DFT results

1. CsO$_4$Br (space group #216): DFT-LDA formation enthalpy -0.68 eV/atom
2. L10 VPt: vdW-DF2 density of states N(E) averaged over approximately E$_F$ ± 0.2 eV 0.932 states/eV per atom, mean Fermi speed 3.702 10⁵ m/s
3. Mn$_3$Ge (space group #225): HISS lowest zone-center optical phonon frequency (negative if imaginary) 128.3 cm⁻¹
4. Pd2CuSn4 (space group R-3m), at 4 GPa: PET-OMAD-S (machine-learned potential) (remark: without LO-TO splitting) highest-frequency Γ mode without LO–TO splitting 246 cm⁻¹